Within r2SCAN, ordered InP0.25As0.5Sb0.25 in No. 111 is found to have a minimum optical phonon frequency ω_min at the Γ point (imaginary modes negative) of 50.98 1/cm, a direction-averaged lattice contribution to the thermal conductivity at 300 K of 17.11 W/mK, a lattice thermal conductivity κ⊥ (normal to c) at 300 K of 16.64 W/mK and a κl,avg (300 K, no isotope scattering) of 17.17 W/mK.
Cs2SeCl4Br2 in I4/mmm (+3% biaxial strain in the (001) plane, other dimensions held) was studied in r2SCAN, where its static dielectric constant equals 7.4.
Within PBEsol, Ba2Zn2PSbF2 in No. 99 is found to have a bulk modulus of 53 GPa.
PdTeO3 in No. 11 was studied in r2SCAN+rVV10, where its enthalpy of formation equals -0.85 eV/atom.
Within rVV10, SnPtS2Se2 in No. 164 (under biaxial strain of +2% in the (0001) plane, other dimensions fixed) is found to have a minimum optical phonon frequency ω_min at the Γ point (imaginary modes negative) of 27.32 1/cm.
Within HSE12s+SOC, TaTiN2 in No. 31 (keeping the TaWN2 lattice) is found to have an electronic density of states near the Fermi level (within about 0.2 eV) of 0.396 states/eV per atom.
Within SG4, SrZn2As2 in No. 164 is found to have an enthalpy of formation of -0.62 eV/atom.
Co2Pt2Al in No. 12 was studied in PBEsol (remark: without LO-TO splitting), where its highest Γ-point phonon frequency equals 341 1/cm.
LuSc3In2N6 in No. 156 was studied in SOGGA, where its V/N equals 11.9 Å^3/atom.
Within r2SCAN+rVV10, Sr2CrO2Cl2 in No. 139 (remark: not the ground state; doubtful) is found to have an effective mass of electrons of 0.74 mₑ.
Within LDA, Zn3SeTeS in No. 9 (remark: doubtful) is found to have a harmonic average of the effective mass of holes over crystal directions of 0.226 mₑ.
Within WC, L12 Ni3Pd is found to have an electronic density of states near the Fermi level (within about 0.2 eV) of 1.648 states/eV per atom, a mean carrier speed at the Fermi energy of 2.586 10⁵ m/s, a DOS spin polarization near EF of -77.59 % and a largest on-site spin moment of 0.744 μ_B.
Hg7Se6Te in No. 160 was studied in Stillinger-Weber (force field), where its V/N equals 28.9 Å^3/atom.
Within HSE06, Zr2Ir3Cd2 in No. 166 is found to have a theoretical band gap of 0.00 eV.
Within HSE06, Ta2Mo3Ni in No. 166 (remark: doubtful: it includes the strain energy of another functional's geometry) is found to have an enthalpy of formation of 0.04 eV/atom.
Within AK13, Bi2SO6 in C2/c is found to have a harmonic average of the effective mass of holes over crystal directions of 1.563 mₑ.